DFT results

crystal; space group; system; functional; remark; result
MgZrRh; P4/nmm; (100) surface, 9.7 Å film; HSE06; doubtful: it includes the strain energy of another functional's geometry; surface energy 1.80 J/m²
Sc3Ru2Co; C2/m; Fe substituting for Ru, 1 in 8; optPBE-vdW; -; "density of states within about 0.4 eV of the Fermi level 0.785 states/eV per atom; spin polarisation near the Fermi level -22.14 %; net spin moment of the cell 2.545 μB; largest spin moment on one atom 2.259 μB"
rhombohedral Co4CuTi3; R-3m; -; HSE06; -; density of states within about 0.4 eV of the Fermi level 0.455 states/eV per atom
tetragonal Mg2ScZn; P4mm; -; HSE06; -; density of states within about 0.4 eV of the Fermi level 0.486 states/eV per atom
Nb4W2Mo3; P-3m1; (11-20) surface, 4.5 Å film; PBEsol; -; density of states within about 0.2 eV of the Fermi level 1.408 states/eV per atom
rhombohedral CoFe2Ni; R3m; (11-20) surface plane, 4.9 Å thick; HISS; -; calculated band gap 0.00 eV
trigonal Bi2Hf3ZnZr3; P31m; point defect Zn_Zr^0, supercell size: 27 atoms, reference: pure elements; PET-OMat-S (machine-learned potential); -; defect formation energy 1.55 eV
tetragonal PtRh2Sn; P4/mmm; point defect Pt_Rh^0, supercell size: 32 atoms, reference: pure elements; r2SCAN; -; defect formation energy -0.18 eV
orthorhombic N2Ti2WZr; Amm2; (010) surface plane, 6.9 Å thick; LDA; -; work function 3.27 eV
monoclinic HgISbTe; Cm; (010) surface plane, 4.2 Å thick; revTPSS; -; electron affinity 3.39 eV
tetragonal Al5Fe4Ir; P4/mmm; -; r2SCAN; doubtful: it relaxed to a cell whose proportions differ from the given one's by over 8%; net moment 0.68 μB per atom
cubic FeSi; Pm-3m; vanadium incorporated on the silicon sublattice, 1 out of 16; r2SCAN+SOC; doubtful: the average over energy may be far from the value at the Fermi level itself, and can even change the other way; density of states within about 0.4 eV of the Fermi level 0.684 states/eV per atom
monoclinic Al2As4B4PSb; Cm; -; HSE06; -; energy of formation -0.06 eV per atom
tetragonal ordered GaP0.5Sb0.5; I-42d; (110) surface plane, 16.3 Å thick; HSE06; -; electron affinity 3.87 eV
CoPdPt2Se6; R-3; -; r2SCAN+rVV10; -; energy of formation -0.33 eV per atom
triclinic Al2As7In5; P1; point defect V_Al^0 (site 2 of 2), supercell size: 28 atoms, reference: pure elements; r2SCAN; -; defect formation energy 4.21 eV
orthorhombic Cd5S3SeTe; Imm2; (010) surface plane, 6.4 Å thick; HSE06; -; surface energy 0.35 J/m²
rhombohedral BaSi2; R-3m; point defect Ga_Si (site 2 of 2), 1 out of 16; r2SCAN; -; substitution energy -0.23 eV
hexagonal C2GaZnZr4; P-6m2; (11-20) surface plane, 8.2 Å thick; r2SCAN+SOC; doubtful: it includes the strain energy of another functional's geometry; surface energy 1.82 J/m²
orthorhombic Ag4Sn3Sr2Zn; C222; point defect Eu_Sr, 1 out of 6; PET-OMat-S (machine-learned potential); -; substitution energy -0.03 eV
orthorhombic As2BaCaCd; Cmc21; -; HSE06; -; "lattice constant a 4.462 Å; lattice constant b 17.83 Å; lattice constant c 7.173 Å; density 5.116 g/cm³; mean distance to the nearest neighbour 2.892 Å; shortest distance between two atoms 2.696 Å"
YSc2Rh3; P4/mmm; Ir substituting for Rh (13-fold site), 1 in 12; LDA; -; density of states within about 0.4 eV of the Fermi level 0.459 states/eV per atom
tetragonal Rh3Si; I4/mcm; -; r2SCAN; -; density of states within about 0.4 eV of the Fermi level 0.800 states/eV per atom
rhombohedral ordered HfAs0.5P0.5; R3m; (11-20) surface plane, 5.5 Å thick; mBEEF; -; density of states within about 0.2 eV of the Fermi level 0.423 states/eV per atom